Computed values

Crystal	Case	Theory	Remark	NQCC C_Q for ¹⁷O [MHz]
reduced-density amorphous InGaZnO₄ (ρ = 5.24 g cm⁻³)	O atom (bonded to 2 In and 2 Zn at 1.99 to 2.63 Å), quenched structure 7, no defects	LAK on r²SCAN geometries	such values missed their lab check; a learned potential made the glass	2.03